Simulation summary

HSE run on Lu3CuO6 (P-1) finished: mean atomic volume = 12.4 Å3/atom
Stillinger-Weber (force field) run on trigonal Zn₃S₂Se (P3m1, no. 156) finished: mean atomic volume = 20.9 Å3/atom
MACE-MPA-0 (machine-learned potential) run on cubic TiPdCuIn (F-43m, no. 216) finished: mean atomic volume = 16.1 Å3/atom
r²SCAN run on rhombohedral KIrS₂ (R-3m, no. 166) finished: mean atomic volume = 20.0 Å3/atom
HSE run on monoclinic Al₂Ga₃N₃As₂ (C2, no. 5) finished: mean atomic volume = 14.6 Å3/atom
GGA-PBEsol run on orthorhombic Ir₂RhAl₈ (Immm, no. 71) finished: mean atomic volume = 14.9 Å3/atom
GGA-PBEsol run on monoclinic TiTa₂Si₅Ge (C2, no. 5) finished: mean atomic volume = 14.4 Å3/atom
GGA-PBEsol run on tetragonal Hf₂NiZnN (P4/nmm, no. 129) finished: mean atomic volume = 13.6 Å3/atom
r²SCAN run on hexagonal Ta₃TiCu₃ (P-6m2, no. 187) finished: mean atomic volume = 15.0 Å3/atom
r²SCAN run on Ta5Nb2Ni6 (R-3m) finished: mean atomic volume = 14.3 Å3/atom
HSE06+D3(BJ) run on As3SeS2Cl3 (R3) finished: mean atomic volume = 22.1 Å3/atom
MACE-MPA-0 (machine-learned potential) run on tetragonal LaNiGa₃ (I-4m2, no. 119) finished: mean atomic volume = 18.9 Å3/atom